Calculated properties

crystal  space group  theory  reflectance (λ = 450 nm) [%]  reflectance (λ = 550 nm) [%]  reflectance (λ = 633 nm) [%]  reflectance (λ = 650 nm) [%]
Ta5Ru6Sn  P2/m  r2SCAN  54  54  55  55